Y on Hf's site next to a vacancy of O in HfO2 [Pca21] (charge +2, spin 1/2, on the O site with 3 Hf at a mean 2.10 Å, about C1 symmetry, nucleus: Y with 7 O at 2.17 to 2.82 Å, part of the defect, 2.34 Å from the atom with the most spin) was studied in PBEsol on HSE06 geometries (remark: the electron may be partly the host's own), where its integrated spin magnetization in the atom's Voronoi volume equals -0.001 electrons.
Within DD-PBE0 on HSE06 geometries, iron on the lanthanum site in hexagonal lanthanum oxide (charge +1, spin 3, about Cs symmetry, nucleus: La with 7 O at 2.32 to 2.73 Å, 3.38 Å from the atom with the most spin, mean of 2 alike) is found to have an integrated spin magnetization in the atom's Voronoi volume of 0.000 electrons.